Simulation summary

V4W2Al3 intermetallic [P-1] by r2SCAN meta-GGA -> interband ε2 (0.5 eV) 82, interband ε2 (0.75 eV) 56, interband ε2 (1 eV) 40, interband ε2 (1.25 eV) 31, interband ε2 (1.5 eV) 28, interband ε2 (2 eV) 24
Sc2MoC2 (scandium molybdenum carbide) [C2/c] by r2SCAN meta-GGA -> interband ε2 (3 eV) 11, interband ε2 (5 eV) 9.6
Mg2Ni2AgZn5 intermetallic [P4/mbm] by r2SCAN meta-GGA -> interband ε2 (0.5 eV) 133, interband ε2 (0.75 eV) 71, interband ε2 (1 eV) 42, interband ε2 (1.25 eV) 27, interband ε2 (1.5 eV) 22, interband ε2 (2 eV) 15
LaRhZn2 intermetallic [Pmmn] by r2SCAN meta-GGA -> interband ε2 (0.5 eV) 81, interband ε2 (0.75 eV) 59, interband ε2 (1 eV) 40, interband ε2 (1.25 eV) 28, interband ε2 (1.5 eV) 20, interband ε2 (2 eV) 19
ZrPt4 intermetallic [Imma] by r2SCAN meta-GGA -> interband ε2 (3 eV) 23, interband ε2 (5 eV) 10
BaSrAu2In2 intermetallic [P-3m1] by r2SCAN meta-GGA -> interband ε2 (0.5 eV) 24, interband ε2 (0.75 eV) 31, interband ε2 (1 eV) 21, interband ε2 (1.25 eV) 22, interband ε2 (1.5 eV) 20, interband ε2 (2 eV) 12
Sr3TcN3 (strontium technetium nitride) [R-3] by r2SCAN meta-GGA -> interband ε2 (3 eV) 5.7, interband ε2 (5 eV) 4.4
La5YIn6 intermetallic [Immm] by r2SCAN meta-GGA -> interband ε2 (3 eV) 9.8, interband ε2 (5 eV) 5.0
TiRuIrIn [F-43m] by r2SCAN meta-GGA -> interband ε2 (0.5 eV) 15, interband ε2 (0.75 eV) 13, interband ε2 (1 eV) 13, interband ε2 (1.25 eV) 24, interband ε2 (1.5 eV) 30, interband ε2 (2 eV) 30
YMgPt2 intermetallic [P4/mmm] by r2SCAN meta-GGA -> interband ε2 (3 eV) 5.2, interband ε2 (5 eV) 7.6
Li3Mg3In2 [R3m] by r2SCAN meta-GGA -> interband ε2 (3 eV) 13, interband ε2 (5 eV) 2.0
AuZrTe2 (gold zirconium telluride) [Amm2] by r2SCAN+rVV10 -> interband ε2 (3 eV) 13, interband ε2 (5 eV) 9.6
Sc2InS4 (scandium indium sulfide) [Fd-3m] by r2SCAN meta-GGA -> interband ε2 (3 eV) 1.8, interband ε2 (5 eV) 4.9
Sr2CuAu6Si (strontium copper gold silicide) [R-3m] by r2SCAN meta-GGA -> interband ε2 (3 eV) 7.5, interband ε2 (5 eV) 4.4
HfNiRhCu intermetallic [Pmmm] by r2SCAN meta-GGA -> interband ε2 (3 eV) 23, interband ε2 (5 eV) 9.0
NiRhPt2 intermetallic [I4/mmm] by r2SCAN meta-GGA -> interband ε2 (3 eV) 14, interband ε2 (5 eV) 4.9